Simulation summary

Formula; System; Theory; Remark; Result
chlorine-covered germanium (110) surface; "reaction GeH4(g) + Cl* → GeH3* + HCl(g) (exchange with a surface group; the two bonds swap partners) at a surface Ge atom, 1.36 nm² surface cell"; transition-state theory on rev-vdW-DF2//r2SCAN+rVV10; "not checked against measurements; includes the strain of a crowded layer"; "log10 of the reaction rate per free site in s⁻¹ from the gas at 1 Torr and 300 °C -14.9; log10 of the reaction rate per free site in s⁻¹ from the gas at 1 Torr and 400 °C -12.2; log10 of the reaction rate per free site in s⁻¹ from the gas at 1 Torr and 500 °C -10.3; log₁₀ of the first-order rate constant for reaction from the adsorbed state, in s⁻¹, at 300 °C -8.5; log₁₀ of the first-order rate constant for reaction from the adsorbed state, in s⁻¹, at 400 °C -5.7; log₁₀ of the first-order rate constant for reaction from the adsorbed state, in s⁻¹, at 500 °C -3.6"
H-covered Si(110); "reaction Si2H6(g) + H* → Si2H5* + H2(g) (exchange with a surface group; the molecule's Si atom gives one of its own H atoms to the leaving group, and takes the surface's) at a surface Si atom, 1.25 nm² cell"; transition-state theory on ωB97M-V//r2SCAN+rVV10 with a CCSD(T) cluster correction; not checked against measurements; "log10 of the reaction rate per free site in s⁻¹ from the gas at 1 Torr and 400 °C -11.2; log10 of the reaction rate per free site in s⁻¹ from the gas at 1 Torr and 600 °C -7.7; log10 of the reaction rate per free site in s⁻¹ from the gas at 1 Torr and 800 °C -5.4; log10 of the reaction rate per free site in s⁻¹ from the gas at 1 Torr and 1000 °C -3.8; log₁₀ of the first-order rate constant for reaction from the adsorbed state, in s⁻¹, at 400 °C -3.3; log₁₀ of the first-order rate constant for reaction from the adsorbed state, in s⁻¹, at 600 °C 0.5"